DFT results

A neutral Bi vacancy in SrGaBi (space group Pnma) (24-atom cell) was studied in MS1, where its average DOS within approximately ±0.4 eV of the Fermi level equals 0.282 states/eV per atom.
Within HISS, the TaMo (1 0 0) surface (space group C2/m) (4.0 Å film) is found to have a theoretical band gap of 0.00 eV.
Within HSE06, a N substitutional on O (NO) (site 5 of 8) in ScAlNb2O8 (space group Cm) (1 in 32) is found to have a unit-cell parameter a of 12.46 Å, a lattice parameter b of 3.832 Å, a lattice parameter c of 6.700 Å, a mean distance between the dopant and its 2 nearest neighbours of 1.976 Å and a relative change in volume per atom of 0.546 %.
the VMnCoSi (1 1 0) surface (space group F-43m) (4.0 Å film) was studied in r2SCAN (remark: doubtful: it includes the strain energy of another functional's geometry), where its surface formation energy equals 2.31 J m-2.
Within r2SCAN, a neutral Al vacancy defect (VAl) in MgGa6Al (space group P4/mmm) (32-atom cell, from the pure elements) is found to have an energy of formation of -0.25 eV.
Within N12-SX, K2SnSe3 (space group P-1) is found to have a theoretical largest gap near EF of 2.720 eV and a theoretical E_LUMO − E_HOMO of 2.720 eV.
La3YNi14 (space group R3m) was studied in r2SCAN+rVV10, where its average DOS within approximately ±0.4 eV of the Fermi level equals 0.822 states/eV per atom, its spin polarization near EF equals -34.23 % and its largest local spin magnetic moment μ_spin equals 0.450 Bohr magnetons.
Within HISS, the (110) surface of Sn5S6 (space group C2/m) (11.8 Å film) (remark: doubtful: it includes the strain energy of another functional's geometry) is found to have a surface formation energy of 0.02 J m-2.
Within PET-OMAD-S (machine-learned potential), the Cs2CuBrCl6 (1 0 0) surface (space group I4/mmm) (11.2 Å film) is found to have a surface formation energy of 0.09 J m-2.
Within MGGAC, a Hf substitutional on Ta (HfTa) (next to 4 Ir and 4 Mo) in Ta4Mo3Ir (space group Pmmm) (6.25% Hf) is found to have an average DOS within approximately ±0.4 eV of the Fermi level of 0.529 states/eV per atom.
the MgScZnIn (1 1 0) surface (space group F-43m) (21.6 Å film) was studied in PBEsol, where its surface formation energy equals 0.96 J m-2.
Within HSE06, a neutral Pd-on-Al antisite in PtPdAgAl (space group P4mm) (32-atom cell, from the pure elements) (remark: doubtful: it includes the strain energy of another functional's geometry) is found to have an energy of formation of 2.23 eV.
Within SevenNet-0 (machine-learned potential), Cd4ZnS4Te (space group C2) is found to have a cell volume per atom of 26.6 Å³ per atom.
Pt2PdSi4 (space group R-3m) was studied in SOGGA, where its average DOS within approximately ±0.4 eV of the Fermi level equals 0.320 states/eV per atom.
Within LDA, La3MnGaS7 (space group P63) (remark: not the ground state) is found to have a largest local spin magnetic moment μ_spin of 4.530 Bohr magnetons.
The (11-20) surface of Y2ScAlO6 (space group R-3) (8.2 Å film) was studied in HSE03, where its theoretical band gap equals 4.83 eV.